We ran r2SCAN+rVV10 on MgSO3·5H2O (P1) and found that its mean atomic volume is 8.1 Å3/atom.